DFT results

Q: What does PBEsol give for the (100) surface of Y3GeC (Cmcm) (7.4 Å film) (remark: doubtful: the cells may differ in a second way, such as a distortion that only some of them made, so their differences needn't come from the stated change)?
A: The surface energy is 1.31 J/m2.

Task: estimate the r2SCAN result for the (11-20) surface of Ta3Ru4Al (R-3m) (6.6 Å film).
Answer: surface energy 2.43 J/m2

Task: estimate the BLYP result for KNCO (11-20) (R3m, No. 160) (6.2 Å slab).
Answer: surface energy 0.20 J/m2

Task: estimate the WC result for the (100) surface of PbO2 (Pnma) (12.2 Å film).
Answer: surface energy 0.60 J/m2

Task: estimate the r2SCAN result for the (100) surface of Ca2Pt2In (C2/c) (19.3 Å film).
Answer: surface energy 1.08 J/m2

Q: What does BLYP give for intermetallic BaRh2Sn (10-10) (P63/mmc, No. 194) (7.9 Å slab) (remark: doubtful: it includes the strain energy of another functional's geometry)?
A: The surface energy is 1.07 J/m2.

Task: estimate the SevenNet-l3i5 (machine-learned potential) result for intermetallic NbIr (101) (P4/mmm, No. 123) (11.4 Å slab) (remark: doubtful: the cells may differ in a second way, such as a distortion that only some of them made, so their differences needn't come from the stated change).
Answer: surface energy 1.54 J/m2

Q: What does r2SCAN give for intermetallic MoRu2Ni2 (110) (I4mm, No. 107) (7.4 Å slab)?
A: The surface energy is 2.72 J/m2.

Q: What does PBEsol give for the (100) surface of HfIr2In (I4/mmm) (4.3 Å film)?
A: The surface energy is 2.09 J/m2.

Task: estimate the BEEF-vdW result for intermetallic Nb2PtAl3 (10-10) (P63/mmc, No. 194) (13.5 Å slab) (remark: doubtful: it includes the strain energy of another functional's geometry).
Answer: surface energy 2.11 J/m2

Task: estimate the rev-vdW-DF2 result for the (10-10) surface of Ca3PdIn3Sn2 (P-62m) (19.6 Å film) (remark: doubtful: it includes the strain energy of another functional's geometry).
Answer: surface energy 0.78 J/m2

Task: estimate the PBEsol result for the (101) surface of scandium silicide Sc5Si3 (I4/mcm, No. 140) (7.1 Å slab).
Answer: surface energy 1.46 J/m2